Calculated properties

Calculations on the F-N pair (F(O)–N(O)) in cubic Sc2O3 (C1 geometry, q = 0) with HSE06 at r²SCAN's lattice yield a mean N–Sc distance (defect N to 4 Sc neighbours) of 2.072 angstrom and a mean F–Sc distance (defect F to 2 Sc neighbours) of 2.172 angstrom.
Calculations on the Sc-F pair (Sc(Si)–F(i)) in 4H-SiC (4H polytype, charge -2, Cs symmetry, local vibrational mode: the 2nd highest of 4, mostly of atoms other than the defect's F) with DFT (r2SCAN) yield a harmonic frequency ω of 1053 1/cm and a harmonic frequency with ¹³C replacing one ¹²C atom 2.24 Å from the defect's F of 1021 1/cm.
With LAK on r²SCAN geometries, we obtain for an O atom (neighbours In at 2.14 Å (which has 5 O), In at 2.19 Å (5 O), In at 2.31 Å (4 O), In at 2.54 Å (6 O); 2.1 Å from the defect) at an O vacancy (charge 0; the missing O was bonded to 3 In; nearest metals In at 1.9 Å, In at 2.0 Å, In at 2.5 Å, Zn at 3.0 Å and Zn at 3.1 Å) in amorphous In-Zn oxide (In:Zn = 2:1) (remark: such values missed their lab check; a learned potential made the glass) a ¹⁷O quadrupole coupling constant (C_Q) of 2.91 MHz and a quadrupolar asymmetry parameter η_Q of 0.37.
With r²SCAN+rVV10, we obtain for the band of the N-H stretch of hydrogen-bonded NH bonded to two Si (one mode per cell) at the reacting site before the step N-H* + Hf(NMe2)4 → N-Hf(NMe2)3* + HNMe2 on a-Si3N4 with NH2 and NH surface densities of 4.3 and 4.3 nm⁻² (A_cell = 1.2 nm²) (remark: one small patch, and a learned potential made the glass) an average length of the stretching bonds of 1.015 angstrom, a Cartesian IFC between the bonded atoms in the bond direction of 39.7 eV/Å² and a H···N hydrogen-bond length of 2.03 angstrom.
Calculations on the reaction Pt(CH3)(Cp)* → Pt(CH3)* + (Cp)* on Pt(111) with optB88-vdW//rev-vdW-DF2 (remark: this method puts whole depositions too far uphill; an adsorbate's ring lies on the surface, and has nearly left its metal) yield a ΔE of reaction with adsorbates at infinite separation of -0.15 eV.
Calculations on the N-vacancy pair (N(i)–V(Sc)) in cubic Al2Sc in Fd-3m with PBEsol + defect scattering theory (remark: not checked against measurements; only metastable, as the same atoms are lower as a pair) yield a dρ_0/dc (c → 0) of 46.1 μΩ cm per at.%.
With BEEF-vdW on rescaled rev-vdW-DF2 geometries, we obtain for Pd in place of one Al atom in the top plane of the Al-terminated Al3Ti(110) surface (remark: the same calculation in rev-vdW-DF2 missed its lab check on pure metals) a substitution energy of Pd for Al relative to bulk Pd and bulk Al of -0.38 eV and an E_segr from a like site at 5.4 Å depth to this site (negative if exothermic) of -0.30 eV.
With DFT-PBEsol, we obtain for an adsorbed antimony cluster of 4 atoms on clean RuO2(110) (putative global minimum, unreacted with the surface) (remark: the same calculation in r2SCAN+rVV10 missed its lab check; the slab's magnetism may be an artefact) an island binding energy per atom with respect to well-separated adatoms (> 0 if bound) of 0.43 eV, a detachment energy of one atom to an isolated adatom of 0.50 eV, a cohesive energy per atom of the adsorbed cluster, including its bonding to the surface, vs. free atoms (positive = bound) of 3.55 eV and a ΔE of fission into supported clusters of size 2 and 2 of 0.29 eV.
Calculations on the bound Cl–vacancy pair, with the vacancy on the C site, in trigonal W2C in P-31m (energetically preferred C site, Cl adjacent to 6 W and 7 C, includes forming the vacancy, chlorine uptake from HCl giving off H2, removed atom going to pure carbon) with DFT (r2SCAN) (remark: not checked against measurements) yield a solution energy without ZPE correction of 5.36 eV and a solution energy E_sol including zero-point energy of 5.36 eV.
Calculations on H3PO4-assisted hydrolysis of the Si–N bond in the silicon nitride cluster model SiF3-NHSi(NH2)3 in aqueous solution (3 additional explicit water molecules, 1 M etchant, associative mechanism) with B3LYP-D4/C-PCM (remark: this method missed its lab check; ωB97M-V's Si-N barriers are far below those from measured etch rates) yield a Gibbs free energy increase at 25 °C between the two points that define the ωB97M-V barrier of 22.6 kJ mol⁻¹.
With DFT (r2SCAN), we obtain for Al on Zn's site next to Al on Zn's site in ZnTe in F-43m (charge 0, Cs symmetry, local vibrational mode: the 2nd highest of 5) a harmonic frequency ω of 307 1/cm and a vibrational wavenumber in the harmonic approximation using a cell with 64 sites and a single k point of 301 1/cm.
Calculations on the conversion of [Sn(OH)6]²⁻ and C2H5NO2 to [Sn(C2H4NO2)(OH)5]²⁻ and H2O in the aqueous phase (ligand, in any protonation state: glycinate) with PBE0-D3(BJ)/SMD//B3LYP-D4 with 12 explicit outer waters (remark: not checked against measurements, and ωB97M-V/SMD's mean absolute error on binding constants is 2.5 log units) yield a log10(K_eq) at T = 25 °C of 0.4.
With harmonic transition-state theory on rev-vdW-DF2, we obtain for the reaction HCOOH* + F* → HCOO* + HF* on Ir(211) precovered with 12.8 F per nm² (1.09 nm² cell) (remark: this method missed its lab check on clean surfaces' barriers; the layer rearranges into a higher form than its reference, and a lower one may exist; an adsorbed state may be short-lived) a log10(k_rev/s⁻¹) at 300 °C, per site at unit coverages of 6.9.
With HSE06 on r²SCAN geometries, we obtain for an O atom (bonded to 2 Ga and 1 Zn; 2.76 Å from the defect) at an O vacancy with one H 2.4 Å away (charge -1; as H on metal; the missing O was bonded to 3 Ga; the metals nearest to the vacant site are Ga at 1.4 Å, Zn at 2.0 Å, Ga at 2.3 Å, Zn at 3.0 Å and Ga at 3.2 Å) in amorphous In-Ga-Zn oxide (In:Ga:Zn = 1:2:1) (remark: such values missed their lab check; a learned potential made the glass; metals trap two of the electrons, and in HSE06 such forms are almost never as stable as charge +1) a ¹⁷O quadrupole coupling constant (C_Q) of 5.30 MHz.
With DD-r²SCAN, we obtain for Re on Mg's site in MgO in Fm-3m (net spin 1 μB at charge +4 and 2 μB at charge +3) (remark: an unsure charge correction; the carrier changes its orbital on the way; such barriers missed their lab check, and real ones can be far lower) a Marcus hole-capture barrier, q = +3 of 0.01 eV.
Calculations on a C atom (bonded to 3 H and N) of intact adsorbed MeNH2 on clean Mo(110) (adsorbate coverage of 0.89 per nm²) with r²SCAN ΔSCF on r²SCAN+rVV10 geometries (remark: not checked against measurements) yield a core-level C 1s binding-energy shift (relative to C bonded to 3 H and N in gaseous MeNH2, after adding the adsorbate-free surface's work function) of -0.99 eV, an initial-state part of the C 1s shift (relative to C bonded to 3 H and N in gaseous MeNH2, after adding the adsorbate-free surface's work function) of 1.62 eV and a final-state (screening) part of the C 1s shift (relative to C bonded to 3 H and N in gaseous MeNH2, after adding the adsorbate-free surface's work function) of -2.61 eV.
Calculations on SiHI2 adsorbed on the Co/Si-terminated (100) surface of CoSi precovered with 1.3 iPr-amd per nm² (1.56 nm² cell, iPr-amd: N,N'-diisopropylacetamidinate) with rev-vdW-DF2 (remark: this method missed its lab check on clean surfaces; a bond is so stretched that an adsorbate may be little more than its pieces) yield an E_form (ref. HI(g), SiH4(g), H2(g)) of -3.79 eV.
Calculations on the F-F pair (F(O)–F(O)) in cubic Y2O3 in Ia-3 (charge +1, spin 1/2, about C1 symmetry, nucleus: O with 4 Y at 2.21 to 2.30 Å, 4.66 Å from the atom with the most spin) with hybrid DFT (HSE06) (remark: this charge is never the stable one) yield an oxygen-17 hyperfine interaction tensor eigenvalue closest to zero of -10.9 MHz, a principal component of A(¹⁷O) with the second-largest magnitude of -11.2 MHz, a principal component of A(¹⁷O) with the largest absolute value of -21.6 MHz and a core correction A_1c to the ¹⁷O Fermi-contact hyperfine coupling of 2.29 MHz.
Calculations on an O atom (bonded to 1 In and 3 Zn; 3.08 Å from the defect) at interstitial H (charge -1; as H on metal; nearest metals Zn at 1.8 Å, In at 1.9 Å, In at 2.3 Å, Zn at 2.8 Å and Zn at 3.2 Å) in a-InZnO (In:Zn = 1:2) with DFT (r2SCAN) (remark: such values missed their lab check; a learned potential made the glass; usually not the lowest form at this charge; includes a lasting rearrangement of the glass) yield a ¹⁷O quadrupole coupling constant (C_Q) of -1.62 MHz and a quadrupolar asymmetry parameter η_Q of 0.60.
Calculations on Pt(MeCp)Me3 adsorbed on chlorinated rutile TiO2(110), with 2.6 terminal Cl and 2.6 bridging Cl per nm² (non-dissociative adsorption, θ = 0.87 nm⁻²) with r²SCAN+rVV10 yield a net Bader charge of the adsorbate of 0.17 e and an adsorption-induced vacuum level shift of -0.69 eV.
Calculations on the Si(SiH3)(OH)2-H + CH3COOOH + HF reaction in water oxidizing the Si-H bond (silicon cluster model) (nonconcerted oxidation, 3 additional explicit H₂O, 1 M preformed etchant complex) with LC-ωPBE-D3(BJ)/SMD//B3LYP-D4 (remark: this method missed its lab check) yield a G(reactant complex) − G(separated reactants) at 25 °C of 13.8 kJ mol⁻¹, a Gibbs activation energy ΔG‡ of TS1 measured from the separate reactants (3 H transfers with formation of the Si-O bond, 25 °C) of 61.8 kJ mol⁻¹, a ΔG_IM relative to the sum of the isolated reactants (adduct intermediate, T = 25 °C) of 46.0 kJ mol⁻¹, a ΔG‡_TS2 vs. infinitely separated reactants, H-O formation, Si-H and O-O scission, 4 H transfers, 25 °C of 116.4 kJ mol⁻¹ and a Gibbs free energy change from the separated reactants to the product complex at 25 °C of -464.5 kJ mol⁻¹.
With r²SCAN+rVV10, we obtain for an O dangling bond (backed by two Hf) with F in place of the O near the interface of amorphous HfO2 on monolayer WS2 (z = 1.2 Å into amorphous HfO2, with z = 0 at interface 1) (remark: one site in one model; shallow levels aren't counted) a charge state stable throughout the bandgap of single-layer WS2 of 0.00 e.
With PBEsol on HSE06 geometries, we obtain for the C-Zn pair (C(O)–Zn(Ga)) in monoclinic Ga2O3 (charge: 0 e, spin: 1/2, sites: Ga (CN = 4, mean d(Ga–O) = 1.84 Å) and O (CN = 3, mean d(O–Ga) = 1.87 Å), approx. symmetry: C1) a sum of C atomic spin populations of 0.58 electrons, a sum of Ga atomic spin populations of 0.05 electrons, a sum of O atomic spin populations of 0.26 electrons and a sum of Zn atomic spin populations of 0.11 electrons.
With optB88-vdW on rev-vdW-DF2 geometries, we obtain for an ordered monolayer of the thiol C18H38S (R-SH → RS* + ½ H2, R = octadecyl) on adsorbate-free θ-phase TaN(0001) with Ta as the top layer (surface density 3.84 molecules per nm², 2 in each cell) (remark: not checked against measurements; noisy by about 0.05 eV) a WF of the uncoated surface of 5.26 eV.